Computed values

wurtzite Al₀.₆₇Sc₀.₃₃N(0001) thin-film capacitor with its top and bottom Pt(111) electrodes shorted together, 8 cation planes thick, ordered alloy with zigzag chains of the rarer cation, at -1% biaxial strain, fcc Pt strained to fit the film, abrupt single-domain model, at the interface that the polarization points away from by r2SCAN+rVV10 (remark: not checked against measurements) => areal density of contacts from the film's N to the electrode's Pt 11.1 per nm², shortest length of contacts from the film's N to the electrode's Pt 2.08 Å, mean length of contacts from the film's N to the electrode's Pt 2.11 Å, areal density of contacts from the film's Sc to the electrode's Pt 14.8 per nm², shortest length of contacts from the film's Sc to the electrode's Pt 2.65 Å, mean length of contacts from the film's Sc to the electrode's Pt 3.28 Å